## Mg2GeO4 (space group Fd-3m), +1% biaxial strain in the (001) plane
DD-r2SCANH results
calculated smallest direct gap: 6.949 eV
measured: Mg2GeO4 (spinel, Fd-3m): optical gap 5.1 eV (film, spectroscopic ellipsometry)

## monoclinic Ca2N2S (space group C2/c)
SevenNet-l3i5 (machine-learned potential) results
volume: 17.6 Å³ per atom